DFT results

Task: estimate the r2SCAN ΔSCF on r2SCAN+rVV10 geometries result for a surface Mo atom (bonded to O and 10 Mo, and to N of the adsorbate; 1.0 Å below the adsorbate-free surface's top heavy atom) beside reacted N2O (split into N2 (on Mo) and O (on Mo)) on (110) surface of molybdenum with a 2×1 superstructure of oxygen in threefold hollows at half-monolayer coverage (0.89 nm⁻² coverage) (remark: other products may be lower).
Answer: Mo 3d5/2 BE (vs. E$_{F}$, one-point calibration to experiment) 228.05 eV, Mo 3d5/2 relative binding energy (substrate line set to zero) 0.16 eV, Mo 3d5/2 XPS shift due to initial-state effects, measured from the substrate's own peak 0.29 eV and core-hole screening contribution to the Mo 3d5/2 BE shift relative to the substrate signal -0.13 eV